First-principles data

crystal & space group & case & method & lowest optical-branch frequency at the BZ center (negative for an imaginary mode) [1/cm] \\
\hline
W$_3$TiCN$_3$ & P3m1 & - & PET-OMat-S (machine-learned potential) & 76.52 \\
GeSi$_2$ & P3m1 & uniaxial strain ε = -1% along [0001] & PBEsol & 69.32 \\